When a (001)-oriented surface of Sc17TaMo2TcO36 in P1 is calculated with DFT-r2SCAN (remark: may be polar), the specific surface energy is 1.01 J/m². We ran DFT-HSE06 on Th2HfTe6 (thorium hafnium telluride) in R-3 and found that its computed band-gap energy is 1.38 eV.